Calculated properties

Calculations on a (110)-oriented surface of TiPdNiGa (F-43m, #216) (thickness t = 8.5 Å) with vdW-DF-cx (remark: doubtful: it includes the strain energy of another functional's geometry) yield a γ_surf of 1.87 J m⁻².
With DFT-PBEsol, we obtain for a (100)-oriented surface of WCoPt2 (I4/mmm, #139) (thickness t = 7.5 Å) a γ_surf of 2.83 J m⁻².
Calculations on a (001)-oriented surface of NaCdAs (Pnma, #62) (thickness t = 8.0 Å) with DFT-r2SCAN yield a γ_surf of 0.50 J m⁻².
Calculations on the (11-20) surface of Sr2NiCu3Si2 (P3m1) (4.1 Å film) with r2SCAN+rVV10 yield a γ_surf of 1.28 J m⁻².